Computed values

1. Hf0.5Zr0.5O2 in the antipolar Pbca structure, dual-substituted on the cation sublattice with 12.5% Ga and 12.5% Nb, unstressed, disorder represented by a single Hf12Zr12Ga4Nb4O64 quasirandom cell: r2SCAN+rVV10 (remark: not checked against measurements) calculated band gap Eg (counting any defect levels) 3.43 eV
2. tetragonal P42/nmc HfO2 with Ti substituting 6.25% of the cations, film constrained in plane to the (111) net of the polar phase, biaxially strained by +3%, own lowest-energy orientation, alloy modeled by one Hf30Ti2O64 SQS: DFT (LDA) (remark: not checked against measurements; the tetragonal cell is distorted, and is tetragonal only on average) calculated band gap Eg (counting any defect levels) 3.23 eV
3. Pca21-phase Hf0.5Zr0.5O2 doped with 12.5% Al and 6.25% Si (cation-site basis) and containing 3.12% compensating O vacancies (O-site basis), unstressed, disorder represented by a single Hf13Zr13Al4Si2O62 quasirandom cell: HSE06 on r2SCAN+rVV10 geometries (remark: not checked against measurements; the polar phase is strongly distorted) calculated band gap Eg (counting any defect levels) 4.78 eV
4. titanium-doped HfO2 in the polar Pca2_1 phase, Ti on 12.5% of cation sites, (001) film, equibiaxial strain -2%, one SQS realization, cell contents Hf28Ti4O64: HSE06 on r2SCAN+rVV10 geometries (remark: not checked against measurements) calculated band gap Eg (counting any defect levels) 4.62 eV
5. antipolar orthorhombic HfO2 (space group Pbca) in which yttrium and silicon substitute for 6.25% and 3.12% of the cations, respectively, and 1.56% of the oxygen sites are left empty to compensate, unstressed, disorder represented by a single Hf29Y2SiO63 quasirandom cell: HSE06 on r2SCAN+rVV10 geometries (remark: not checked against measurements) calculated band gap Eg (counting any defect levels) 5.87 eV
6. monoclinic ZrO2 (P21/c) alloyed with La and V at 6.25% and 6.25% of the metal sites, respectively, unstressed, disorder represented by a single Zr28La2V2O64 quasirandom cell: DFT-PBEsol (remark: not checked against measurements) calculated band gap Eg (counting any defect levels) 2.03 eV
7. O-deficient, Sc-doped monoclinic Hf0.5Zr0.5O2 (P21/c), 18.8% of cation sites holding Sc and 4.69% of O sites empty for charge neutrality, unstressed, disorder represented by a single Hf13Zr13Sc6O61 quasirandom cell: hybrid DFT (HSE06) (remark: not checked against measurements) calculated band gap Eg (counting any defect levels) 5.14 eV
8. La,Ta-codoped polar orthorhombic Hf0.5Zr0.5O2 (Pca2₁) with 3.12% La and 3.12% Ta on the cation sites, cell relaxed to zero stress, single Hf15Zr15LaTaO64 SQS, lowest-energy polarization inversion path found with no imposed uniformity, 32 f.u.: HSE06 on r2SCAN+rVV10 geometries calculated band gap Eg (at the transition state) 5.56 eV
9. wurtzite AlN with 16.7% B and 16.7% Lu on the cation sublattice, unstressed, disorder represented by a single Al32B8Lu8N48 quasirandom cell: hybrid DFT (HSE06) (remark: this method missed its lab check) calculated band gap Eg (counting any defect levels) 3.98 eV
10. calcium-doped monoclinic ZrO2, S.G. P21/c, 3.12% cation-site doping, O-site vacancies 1.56% compensating and 1.56% uncompensated, unstressed, disorder represented by a single Zr31CaO62 quasirandom cell: r2SCAN+rVV10 (remark: not checked against measurements) calculated band gap Eg (counting any defect levels) 1.77 eV
11. antipolar orthorhombic (Pbca) HfO2 with Mg on 6.25% of the cation sites and compensating vacancies on 3.12% of the O sites, stress-free, one quasi-random Hf30Mg2O62 cell: DFT (LDA) (remark: not checked against measurements) calculated band gap Eg (counting any defect levels) 3.98 eV
12. O-deficient, Sc-doped monoclinic HfO2 (P21/c), 6.25% of cation sites holding Sc and 1.56% of O sites empty for charge neutrality, film constrained in plane to the (111) net of the polar phase, biaxially strained by +2%, own lowest-energy orientation, alloy modeled by one Hf30Sc2O63 SQS: HSE06 on r2SCAN+rVV10 geometries (remark: not checked against measurements) calculated band gap Eg (counting any defect levels) 5.26 eV